Q: What does MACE-MPA-0 (machine-learned potential) give for Rh$_{3}$Nb$_{2}$Ta [P4/mmm]?
A: The arithmetic mean of the Voigt and Reuss shear moduli is 75.94 GPa, the Hill-averaged Young's modulus is 204.3 GPa, the c$_{11}$ is 357.9 GPa, the c$_{12}$ is 134.2 GPa, the c$_{13}$ is 153.1 GPa and the c$_{33}$ is 383.2 GPa.

Task: estimate the PET-OMat-S (machine-learned potential) result for AuTi$_{2}$ [I4/mmm].
Answer: arithmetic mean of the Voigt and Reuss shear moduli 50.92 GPa, Hill-averaged Young's modulus 134.8 GPa, c$_{11}$ 188.5 GPa, c$_{12}$ 70.03 GPa, c$_{13}$ 117.3 GPa and c$_{33}$ 171.2 GPa

Q: What does SevenNet-l3i5+D3(BJ) (machine-learned potential) give for TiLi$_{2}$Cl$_{6}$ [R$\bar{3}$]?
A: The arithmetic mean of the Voigt and Reuss shear moduli is 12.68 GPa, the Hill-averaged Young's modulus is 31.71 GPa, the c$_{11}$ is 54.23 GPa, the c$_{12}$ is 15.59 GPa, the c$_{13}$ is 7.37 GPa and the c$_{33}$ is 30.78 GPa.

Q: What does PET-OMAD-S (machine-learned potential) give for Cd$_{5}$OS$_{4}$ [I$\bar{4}$m2]?
A: The arithmetic mean of the Voigt and Reuss shear moduli is 16.02 GPa, the Hill-averaged Young's modulus is 44.49 GPa, the c$_{11}$ is 99.59 GPa, the c$_{12}$ is 46.22 GPa, the c$_{13}$ is 60.06 GPa and the c$_{33}$ is 71.36 GPa.

Task: estimate the SevenNet-0 (machine-learned potential) result for Pd2PtCu [P4/mmm].
Answer: arithmetic mean of the Voigt and Reuss shear moduli 51.18 GPa, Hill-averaged Young's modulus 141.5 GPa, c$_{11}$ 289.2 GPa, c$_{12}$ 131.6 GPa, c$_{13}$ 185.9 GPa and c$_{33}$ 219.4 GPa

Q: What does PET-MAD-S 1.6+D3(BJ) (machine-learned potential) give for ordered Hf$_{0.5}$Ti$_{1.5}$GeC$_{3}$ [P3m1]?
A: The arithmetic mean of the Voigt and Reuss shear moduli is 70.47 GPa, the Hill-averaged Young's modulus is 183.7 GPa, the c$_{11}$ is 273.8 GPa, the c$_{12}$ is 98.84 GPa, the c$_{13}$ is 92.66 GPa and the c$_{33}$ is 285.0 GPa.

Q: What does PET-OMAD-S (machine-learned potential) give for ZnSbAs [P3m1]?
A: The arithmetic mean of the Voigt and Reuss shear moduli is 27.30 GPa, the Hill-averaged Young's modulus is 71.14 GPa, the c$_{11}$ is 94.64 GPa, the c$_{12}$ is 41.42 GPa, the c$_{13}$ is 45.82 GPa and the c$_{33}$ is 85.84 GPa.

Q: What does PET-OMAD-S (machine-learned potential) give for CsRbTe [F-43m]?
A: The arithmetic mean of the Voigt and Reuss shear moduli is 4.58 GPa, the Hill-averaged Young's modulus is 12.14 GPa, the c$_{11}$ is 18.80 GPa, the c$_{12}$ is 7.95 GPa, the c$_{44}$ is 4.09 GPa and the Poisson's ratio from the Hill-averaged bulk and shear moduli is 0.325.

Q: What does EAM (force field) give for Ti2PtPd [P4/mmm]?
A: The arithmetic mean of the Voigt and Reuss shear moduli is 32.33 GPa, the Hill-averaged Young's modulus is 90.34 GPa, the c$_{11}$ is 163.8 GPa, the c$_{12}$ is 125.7 GPa, the c$_{13}$ is 143.3 GPa and the c$_{33}$ is 180.1 GPa.

Task: estimate the PET-MAD-S 1.6+D3(BJ) (machine-learned potential) result for ordered Mg$_{0.5}$Zn$_{0.5}$SiP$_{2}$ [I$\bar{4}$].
Answer: arithmetic mean of the Voigt and Reuss shear moduli 44.30 GPa, Hill-averaged Young's modulus 112.5 GPa, maximum zone-centre phonon frequency ω$_{max}$ of the modelled cell 478.4 cm^-1, ΔH$_{mix}$ relative to MgSiP$_{2}$ (I$\bar{4}$2d) and ZnSiP$_{2}$ (I$\bar{4}$2d) 18.37 meV per atom, Poisson's ratio from the Hill-averaged bulk and shear moduli 0.270 and isotropic aggregate V$_{P}$ 7.029 km s⁻¹

Task: estimate the PET-OMat-S (machine-learned potential) result for Zn2InPN4 [Pmn21].
Answer: arithmetic mean of the Voigt and Reuss shear moduli 82.25 GPa, Hill-averaged Young's modulus 209.4 GPa, Poisson's ratio from the Hill-averaged bulk and shear moduli 0.273, isotropic aggregate V$_{P}$ 6.730 km s⁻¹, transverse sound velocity v$_{t}$ of the polycrystalline aggregate 3.762 km s⁻¹ and Debye temperature derived from elastic moduli 546.5 K

Task: estimate the SevenNet-0 (machine-learned potential) result for RuWNbTa [P4mm].
Answer: arithmetic mean of the Voigt and Reuss shear moduli 33.91 GPa, Hill-averaged Young's modulus 96.37 GPa, c$_{11}$ 251.6 GPa, c$_{12}$ 199.4 GPa, c$_{13}$ 191.6 GPa and c$_{33}$ 201.8 GPa

Q: What does GGA-PBEsol give for InScS$_{2}$ [R3m]?
A: The arithmetic mean of the Voigt and Reuss shear moduli is 29.73 GPa, the Hill-averaged Young's modulus is 75.19 GPa, the c$_{11}$ is 93.02 GPa, the c$_{12}$ is 29.11 GPa, the c$_{13}$ is 29.54 GPa and the c$_{33}$ is 119.2 GPa.

Task: estimate the SevenNet-l3i5 (machine-learned potential) result for GaIrO$_{4}$ [I4$_{1}$md].
Answer: arithmetic mean of the Voigt and Reuss shear moduli 81.38 GPa, Hill-averaged Young's modulus 216.5 GPa, c$_{11}$ 369.1 GPa, c$_{12}$ 70.33 GPa, c$_{13}$ 162.0 GPa and c$_{33}$ 419.4 GPa

Q: What does PET-OMat-S (machine-learned potential) give for Ag$_{2}$MgSiS$_{4}$ [P$\bar{4}$2m]?
A: The arithmetic mean of the Voigt and Reuss shear moduli is 19.06 GPa, the Hill-averaged Young's modulus is 51.50 GPa, the c$_{11}$ is 75.02 GPa, the c$_{12}$ is 48.54 GPa, the c$_{13}$ is 47.77 GPa and the c$_{33}$ is 79.43 GPa.

Task: estimate the SevenNet-l3i5 (machine-learned potential) result for NiSr$_{2}$Si$_{3}$ [Pmm2].
Answer: arithmetic mean of the Voigt and Reuss shear moduli 27.75 GPa, Hill-averaged Young's modulus 72.32 GPa, Poisson's ratio from the Hill-averaged bulk and shear moduli 0.303, isotropic aggregate V$_{P}$ 4.979 km s⁻¹, transverse sound velocity v$_{t}$ of the polycrystalline aggregate 2.647 km s⁻¹ and Debye temperature derived from elastic moduli 313.2 K